Relaxed structures from a DFT study of Se on Si's site at the Lomer edge dislocation in Si (Fd-3m)

They can include metastable forms and reference structures, such as a clean host or a free molecule. Learned potentials proposed many of the starting structures, and made any amorphous part.

The defect in the dipole's cell (SeSi559), relaxed in r2SCAN:
560
Lattice="19.118 -19.3038 -1.9265 19.1181 19.3038 1.9234 0 0 15.3992" pbc="T T T"
Si 19.208 -17.246 0
Si 21.223 -15.862 -0.001
Si 17.395 -15.843 -0.001
Si 15.892 -11.688 -0.002
Si 19.631 -11.737 -0.002
Si 23.475 -11.724 -0.003
Si 12.125 -11.565 0
Si 25.455 -10.356 -0.004
Si 14.048 -10.3 -0.001
Si 17.781 -10.324 -0.002
Si 21.554 -10.34 -0.003
Si 8.277 -6.477 0
Si 12.114 -6.477 0
Si 15.821 -6.315 0
Si 19.523 -6.196 -0.001
Si 23.398 -6.146 -0.012
Si 31.32 -6.066 0.025
Si 27.39 -5.997 -0.02
Si 10.195 -5.241 0
Si 6.497 -5.026 0
Si 13.895 -5.026 0
Si 17.569 -4.816 -0.002
Si 21.382 -4.8 -0.002
Si 25.299 -4.712 -0.005
Si 33.37 -4.747 -0.002
Si 29.412 -4.595 -0.014
Si 9.002 -1.245 -0.001
Si 11.382 -1.246 0
Si 5.42 -0.763 0.001
Si 14.959 -0.763 0
Si 1.556 -0.708 0.001
Si 18.813 -0.702 0.003
Si 35.931 -0.668 -0.003
Si 22.652 -0.647 0.016
Si 32 -0.567 -0.012
Si 26.505 -0.409 0.103
Si 18.858 -18.591 1.924
Si 17.583 -14.487 1.923
Si 21.401 -14.49 1.923
Si 19.534 -13.105 1.923
Si 23.401 -13.127 1.922
Si 15.822 -13.003 1.922
Si 10.195 -9.019 1.925
Si 14.047 -9.018 1.926
Si 17.78 -8.989 1.924
Si 21.556 -8.945 1.919
Si 25.462 -8.915 1.917
Si 29.322 -8.916 1.921
Si 8.266 -7.752 1.925
Si 12.126 -7.753 1.925
Si 15.89 -7.629 1.925
Si 19.623 -7.563 1.924
Si 23.477 -7.554 1.917
Si 27.389 -7.456 1.909
Si 10.193 -3.994 1.924
Si 6.586 -3.724 1.925
Si 13.801 -3.725 1.924
Si 17.379 -3.46 1.924
Si 21.198 -3.433 1.925
Si 25.141 -3.334 1.925
Si 33.483 -3.347 1.921
Si 29.337 -3.117 1.896
Si 8.506 -2.478 1.925
Si 11.881 -2.479 1.925
Si 4.992 -2.097 1.925
Si 15.393 -2.096 1.923
Si 19.182 -2.047 1.924
Si 23.032 -2.011 1.926
Si 35.584 -2.019 1.922
Si 27.042 -1.902 1.903
Si 31.588 -1.898 1.92
Si 7.942 1.899 1.925
Si 12.44 1.899 1.925
Si 3.945 2.025 1.925
Si 16.433 2.027 1.926
Si 20.281 2.065 1.931
Si 34.529 2.095 1.921
Si 27.607 2.457 1.916
Si 30.993 2.451 1.91
Si 10.191 3.118 1.925
Si 6.048 3.349 1.925
Si 14.332 3.349 1.926
Si 18.271 3.446 1.927
Si 22.077 3.489 1.936
Si 25.691 3.716 1.921
Si 32.916 3.704 1.917
Si 29.305 3.969 1.912
Si 8.261 7.494 1.924
Si 12.131 7.491 1.924
Si 16.037 7.571 1.925
Si 19.873 7.569 1.927
Si 23.611 7.623 1.925
Si 27.38 7.741 1.924
Si 10.198 8.938 1.923
Si 14.062 8.935 1.926
Si 17.953 8.961 1.926
Si 21.723 8.984 1.925
Si 25.458 9.006 1.924
Si 29.313 9.005 1.923
Si 23.689 12.989 1.924
Si 16.134 13.13 1.93
Si 19.992 13.104 1.926
Si 18.134 14.494 1.925
Si 21.941 14.486 1.924
Si 24.052 2.135 1.954
Si 19.206 -17.247 3.848
Si 21.222 -15.861 3.848
Si 17.395 -15.842 3.848
Si 15.89 -11.691 3.849
Si 19.632 -11.736 3.847
Si 23.476 -11.721 3.846
Si 12.121 -11.575 3.849
Si 25.455 -10.353 3.844
Si 14.044 -10.306 3.849
Si 17.779 -10.326 3.849
Si 21.555 -10.338 3.845
Si 8.275 -6.476 3.849
Si 12.114 -6.476 3.849
Si 15.823 -6.314 3.849
Si 19.525 -6.195 3.848
Si 23.394 -6.159 3.846
Si 27.358 -6.023 3.843
Si 31.285 -6.037 3.843
Si 10.194 -5.24 3.849
Si 6.493 -5.025 3.85
Si 13.896 -5.026 3.849
Si 17.572 -4.817 3.848
Si 21.388 -4.805 3.848
Si 25.289 -4.736 3.847
Si 33.346 -4.741 3.847
Si 29.322 -4.564 3.838
Si 9.003 -1.244 3.849
Si 11.384 -1.246 3.849
Si 5.416 -0.764 3.85
Si 14.968 -0.764 3.849
Si 18.834 -0.706 3.85
Si 35.914 -0.668 3.847
Si 31.972 -0.551 3.846
Si 26.649 -0.541 3.839
Si 7.548 0.548 3.849
Si 12.835 0.547 3.849
Si 3.61 0.671 3.85
Si 16.772 0.673 3.849
Si 20.643 0.714 3.848
Si 24.511 0.769 3.849
Si 34.105 0.764 3.847
Si 28.121 1.234 3.844
Si 30.504 1.231 3.846
Si 10.192 4.58 3.85
Si 6.173 4.748 3.849
Si 25.605 5.018 3.847
Si 33.012 5.008 3.843
Si 29.307 5.218 3.841
Si 8.233 6.046 3.849
Si 12.153 6.044 3.85
Si 23.677 6.307 3.848
Si 27.392 6.462 3.846
Si 31.228 6.456 3.844
Si 25.461 10.289 3.85
Si 23.619 11.677 3.849
Si 22.126 15.843 3.849
Si 18.305 15.867 3.849
Si 20.319 17.252 3.849
Si 1.548 -0.708 3.85
Si 22.704 -0.662 3.851
Si 14.211 4.746 3.85
Si 18.1 4.813 3.851
Si 21.908 4.833 3.859
Si 16.104 6.171 3.851
Si 19.961 6.207 3.854
Si 14.078 10.349 3.864
Si 17.961 10.348 3.851
Si 21.73 10.317 3.851
Si 16.048 11.73 3.853
Si 19.887 11.739 3.851
Si 12.166 11.794 3.862
Si 18.858 -18.591 5.773
Si 17.585 -14.485 5.773
Si 21.402 -14.489 5.772
Si 19.536 -13.103 5.773
Si 23.402 -13.124 5.772
Si 15.822 -13.003 5.776
Si 10.195 -9.019 5.773
Si 14.047 -9.018 5.772
Si 17.78 -8.988 5.773
Si 21.553 -8.949 5.772
Si 25.454 -8.921 5.772
Si 29.316 -8.916 5.772
Si 8.264 -7.752 5.774
Si 12.125 -7.752 5.773
Si 15.89 -7.628 5.773
Si 19.623 -7.563 5.773
Si 23.47 -7.562 5.772
Si 27.381 -7.47 5.772
Si 10.194 -3.994 5.774
Si 6.585 -3.723 5.774
Si 13.803 -3.724 5.774
Si 17.382 -3.46 5.773
Si 21.206 -3.434 5.773
Si 25.156 -3.338 5.772
Si 33.473 -3.345 5.772
Si 29.322 -3.112 5.772
Si 8.506 -2.478 5.774
Si 11.882 -2.479 5.774
Si 4.991 -2.098 5.775
Si 15.396 -2.097 5.773
Si 19.188 -2.05 5.773
Si 23.047 -2.018 5.773
Si 35.578 -2.021 5.772
Si 27.054 -1.898 5.772
Si 31.578 -1.898 5.772
Si 7.941 1.899 5.774
Si 12.443 1.898 5.774
Si 3.943 2.025 5.774
Si 16.439 2.026 5.773
Si 20.296 2.056 5.771
Si 24.09 2.102 5.773
Si 34.527 2.097 5.772
Si 27.618 2.466 5.772
Si 30.999 2.466 5.772
Si 10.192 3.117 5.774
Si 6.047 3.349 5.774
Si 14.335 3.348 5.774
Si 18.282 3.438 5.772
Si 22.103 3.465 5.773
Si 25.697 3.715 5.772
Si 32.922 3.712 5.772
Si 29.309 3.979 5.772
Si 8.261 7.494 5.774
Si 12.13 7.491 5.775
Si 16.04 7.564 5.781
Si 19.87 7.574 5.774
Si 23.615 7.619 5.773
Si 27.383 7.736 5.773
Si 10.195 8.939 5.773
Si 14.069 8.925 5.783
Si 17.951 8.962 5.776
Si 21.726 8.981 5.774
Si 25.461 9.002 5.773
Si 29.313 9.002 5.773
Si 23.685 12.991 5.773
Si 16.119 13.136 5.775
Si 19.982 13.108 5.774
Si 18.12 14.497 5.774
Si 21.934 14.487 5.773
Si 19.209 -17.246 7.697
Si 21.223 -15.861 7.697
Si 17.396 -15.842 7.697
Si 15.892 -11.688 7.699
Si 19.633 -11.736 7.699
Si 23.476 -11.722 7.699
Si 12.125 -11.566 7.697
Si 25.456 -10.353 7.701
Si 14.048 -10.301 7.698
Si 17.781 -10.324 7.698
Si 21.556 -10.338 7.7
Si 8.275 -6.476 7.699
Si 12.114 -6.476 7.698
Si 15.822 -6.315 7.697
Si 19.525 -6.195 7.697
Si 23.394 -6.159 7.698
Si 27.358 -6.023 7.702
Si 31.285 -6.037 7.701
Si 10.194 -5.24 7.698
Si 6.493 -5.026 7.698
Si 13.896 -5.026 7.698
Si 17.572 -4.817 7.697
Si 21.388 -4.805 7.697
Si 25.289 -4.736 7.698
Si 33.346 -4.741 7.698
Si 29.322 -4.564 7.706
Si 9.003 -1.244 7.698
Si 11.384 -1.246 7.699
Si 5.416 -0.764 7.699
Si 14.968 -0.764 7.697
Si 1.548 -0.708 7.699
Si 18.833 -0.705 7.697
Si 22.703 -0.661 7.694
Si 35.914 -0.667 7.696
Si 31.972 -0.551 7.698
Si 26.649 -0.541 7.707
Si 7.549 0.548 7.699
Si 12.835 0.548 7.698
Si 3.61 0.671 7.699
Si 16.772 0.673 7.697
Si 20.642 0.715 7.697
Si 24.511 0.769 7.697
Si 34.105 0.764 7.696
Si 28.121 1.234 7.7
Si 30.504 1.231 7.699
Si 10.192 4.579 7.698
Si 6.173 4.748 7.698
Si 14.211 4.745 7.698
Si 18.106 4.805 7.696
Si 21.908 4.833 7.688
Si 25.607 5.016 7.698
Si 33.013 5.008 7.701
Si 29.308 5.217 7.704
Si 8.233 6.045 7.698
Si 12.152 6.043 7.698
Si 16.113 6.159 7.698
Si 19.962 6.205 7.693
Si 23.678 6.305 7.698
Si 27.393 6.462 7.699
Si 31.228 6.456 7.7
Si 21.726 10.319 7.697
Si 25.46 10.289 7.697
Si 14.061 10.37 7.699
Si 17.956 10.351 7.699
Si 16.041 11.736 7.699
Si 19.882 11.741 7.698
Si 23.617 11.678 7.697
Si 12.137 11.828 7.699
Si 22.123 15.843 7.698
Si 18.3 15.867 7.699
Si 20.315 17.251 7.698
Si 18.866 -18.59 9.621
Si 17.583 -14.487 9.623
Si 21.401 -14.491 9.623
Si 19.535 -13.105 9.623
Si 23.401 -13.127 9.622
Si 15.823 -13.002 9.624
Si 10.195 -9.018 9.623
Si 14.048 -9.016 9.623
Si 17.781 -8.988 9.623
Si 21.556 -8.945 9.626
Si 25.462 -8.915 9.628
Si 29.323 -8.917 9.623
Si 8.265 -7.752 9.623
Si 12.126 -7.752 9.623
Si 15.891 -7.627 9.623
Si 19.624 -7.563 9.622
Si 23.477 -7.554 9.627
Si 27.389 -7.456 9.636
Si 10.193 -3.994 9.623
Si 6.586 -3.724 9.623
Si 13.801 -3.725 9.623
Si 17.378 -3.46 9.622
Si 21.197 -3.433 9.621
Si 25.141 -3.333 9.62
Si 33.483 -3.347 9.624
Si 29.337 -3.117 9.649
Si 8.506 -2.479 9.623
Si 11.881 -2.479 9.623
Si 4.992 -2.098 9.624
Si 15.393 -2.096 9.623
Si 19.181 -2.047 9.622
Si 23.032 -2.011 9.619
Si 35.584 -2.02 9.621
Si 27.042 -1.902 9.642
Si 31.588 -1.898 9.625
Si 7.941 1.899 9.623
Si 12.44 1.898 9.623
Si 3.945 2.026 9.623
Si 16.433 2.027 9.621
Si 20.282 2.063 9.617
Si 24.052 2.134 9.592
Si 34.53 2.095 9.622
Si 27.607 2.456 9.629
Si 30.993 2.451 9.635
Si 10.191 3.117 9.623
Si 6.048 3.349 9.623
Si 14.332 3.349 9.622
Si 18.274 3.442 9.622
Si 22.077 3.488 9.611
Si 25.691 3.716 9.625
Si 32.917 3.703 9.628
Si 29.305 3.969 9.633
Si 8.261 7.494 9.623
Si 12.131 7.49 9.622
Si 16.041 7.563 9.616
Si 19.874 7.568 9.619
Si 23.612 7.622 9.619
Si 27.381 7.741 9.621
Si 10.195 8.939 9.625
Si 14.069 8.924 9.614
Si 17.954 8.958 9.62
Si 21.724 8.983 9.62
Si 25.458 9.005 9.621
Si 29.313 9.005 9.622
Si 23.685 12.991 9.622
Si 16.119 13.136 9.623
Si 19.983 13.107 9.623
Si 18.12 14.497 9.623
Si 21.934 14.486 9.623
Si 26.505 -0.409 11.443
Si 19.208 -17.247 11.548
Si 21.223 -15.862 11.547
Si 17.395 -15.843 11.548
Si 15.892 -11.687 11.548
Si 19.631 -11.737 11.548
Si 23.475 -11.724 11.547
Si 12.124 -11.565 11.548
Si 25.455 -10.356 11.548
Si 14.048 -10.301 11.548
Si 17.781 -10.323 11.548
Si 21.554 -10.34 11.548
Si 8.277 -6.477 11.548
Si 12.114 -6.477 11.548
Si 15.822 -6.314 11.547
Si 19.523 -6.195 11.546
Si 31.321 -6.066 11.52
Si 10.195 -5.24 11.548
Si 6.496 -5.026 11.548
Si 13.895 -5.026 11.548
Si 17.57 -4.815 11.548
Si 21.382 -4.799 11.547
Si 33.371 -4.748 11.546
Si 9.002 -1.245 11.548
Si 11.382 -1.246 11.548
Si 5.42 -0.764 11.548
Si 14.96 -0.763 11.547
Si 1.556 -0.708 11.548
Si 18.813 -0.702 11.544
Si 35.931 -0.668 11.546
Si 22.653 -0.649 11.531
Si 7.55 0.548 11.548
Si 12.831 0.548 11.548
Si 3.614 0.672 11.549
Si 16.761 0.676 11.546
Si 20.614 0.725 11.543
Si 24.417 0.83 11.525
Si 34.116 0.76 11.546
Si 10.192 4.579 11.548
Si 6.173 4.748 11.549
Si 14.21 4.746 11.548
Si 18.099 4.813 11.547
Si 21.907 4.834 11.543
Si 25.599 5.026 11.544
Si 33.013 5.011 11.548
Si 29.31 5.231 11.546
Si 8.233 6.045 11.549
Si 12.153 6.043 11.548
Si 16.103 6.171 11.547
Si 19.96 6.206 11.546
Si 23.672 6.313 11.545
Si 27.389 6.467 11.547
Si 31.232 6.464 11.546
Si 14.079 10.349 11.534
Si 17.963 10.346 11.545
Si 21.729 10.317 11.546
Si 25.46 10.289 11.546
Si 16.049 11.729 11.544
Si 19.887 11.738 11.546
Si 23.618 11.677 11.546
Si 12.166 11.794 11.536
Si 22.126 15.843 11.547
Si 18.305 15.867 11.548
Si 20.319 17.252 11.547
Si 23.397 -6.146 11.557
Si 27.39 -5.996 11.565
Si 25.298 -4.712 11.55
Si 29.412 -4.595 11.559
Si 32 -0.567 11.556
Si 28.115 1.236 11.574
Si 30.507 1.201 11.56
Si 18.866 -18.59 13.475
Si 17.583 -14.487 13.473
Si 21.401 -14.491 13.472
Si 19.535 -13.105 13.472
Si 23.401 -13.128 13.472
Si 15.823 -13.002 13.473
Si 10.195 -9.017 13.474
Si 14.048 -9.016 13.473
Si 17.781 -8.987 13.473
Si 21.554 -8.948 13.472
Si 25.459 -8.918 13.472
Si 29.324 -8.915 13.472
Si 8.264 -7.751 13.474
Si 12.125 -7.751 13.473
Si 15.891 -7.627 13.473
Si 19.624 -7.561 13.472
Si 23.474 -7.559 13.472
Si 27.387 -7.465 13.472
Si 10.193 -3.996 13.474
Si 6.592 -3.726 13.474
Si 13.794 -3.727 13.473
Si 17.357 -3.462 13.473
Si 21.139 -3.437 13.472
Si 33.595 -3.361 13.472
Si 24.917 -3.343 13.472
Si 29.681 -3.24 13.472
Si 8.508 -2.479 13.473
Si 11.877 -2.478 13.474
Si 5.004 -2.097 13.474
Si 15.379 -2.096 13.473
Si 19.146 -2.04 13.473
Si 22.926 -1.98 13.473
Si 31.731 -1.955 13.472
Si 35.653 -2.028 13.471
Se 26.749 -1.75 13.472
Si 7.942 1.899 13.473
Si 12.439 1.899 13.473
Si 3.945 2.025 13.474
Si 16.432 2.027 13.473
Si 20.28 2.064 13.472
Si 24.053 2.138 13.473
Si 34.529 2.095 13.471
Si 27.605 2.494 13.472
Si 30.991 2.46 13.472
Si 10.191 3.118 13.473
Si 6.048 3.349 13.473
Si 14.331 3.349 13.473
Si 18.271 3.446 13.473
Si 22.076 3.489 13.473
Si 25.679 3.731 13.472
Si 32.918 3.706 13.472
Si 29.312 3.988 13.472
Si 8.262 7.494 13.474
Si 12.131 7.49 13.474
Si 16.036 7.571 13.474
Si 19.873 7.569 13.473
Si 23.611 7.623 13.472
Si 27.38 7.742 13.472
Si 10.198 8.937 13.474
Si 14.062 8.935 13.473
Si 17.953 8.961 13.473
Si 21.723 8.984 13.472
Si 25.457 9.006 13.472
Si 29.312 9.006 13.472
Si 23.689 12.989 13.471
Si 16.135 13.129 13.468
Si 19.992 13.104 13.471
Si 18.134 14.494 13.472
Si 21.941 14.486 13.473
Si 7.55 0.549 15.399
Si 12.83 0.549 15.399
Si 3.614 0.672 15.4
Si 16.761 0.676 15.4
Si 20.612 0.727 15.403
Si 24.417 0.83 15.421
Si 34.116 0.76 15.396
Si 28.115 1.237 15.37
Si 30.507 1.201 15.384
Si 10.193 4.579 15.399
Si 6.174 4.747 15.398
Si 14.211 4.745 15.399
Si 18.1 4.813 15.399
Si 21.907 4.834 15.403
Si 25.6 5.026 15.401
Si 33.013 5.011 15.395
Si 29.31 5.232 15.398
Si 8.233 6.045 15.399
Si 12.153 6.043 15.399
Si 16.104 6.17 15.399
Si 19.96 6.207 15.4
Si 23.672 6.313 15.399
Si 27.389 6.467 15.397
Si 31.232 6.464 15.398
Si 17.961 10.348 15.399
Si 21.728 10.319 15.398
Si 25.459 10.29 15.398
Si 14.065 10.369 15.399
Si 16.047 11.735 15.399
Si 19.886 11.741 15.398
Si 23.618 11.678 15.398
Si 12.149 11.825 15.399
Si 22.146 15.841 15.398
Si 18.355 15.859 15.398
Si 20.347 17.25 15.398
